Simulation summary

At the ωB97M-V/C-PCM//B3LYP-D4 level, OH⁻-induced cleavage of the Si-C bond of SiF3-CH2Cl in water (cluster model of an as-deposited or plasma-treated low-k film) (3 added explicit waters, c(etchant) = 1 mol/L, along the associative path) (remark: this method missed its lab check) shows a ΔG_RC relative to isolated reactants (T = 25 °C) of 39.5 kJ/mol, a free energy of intermediate 1 (adduct) at 25 °C with respect to the separated reactants of -75.2 kJ/mol, a relative free energy of TS2 at 25 °C (Si-O bond formation, separated reactants taken as zero) of -50.3 kJ/mol, a second-intermediate free energy referenced to the free reactants (adduct, 25 °C) of -54.5 kJ/mol, a free-energy level of the third transition state relative to the separated reactants, Si-C bond scission with H transfer, 25 °C of 44.4 kJ/mol and a ΔG of the product complex vs. separated reactants (25 °C) of -181.6 kJ/mol.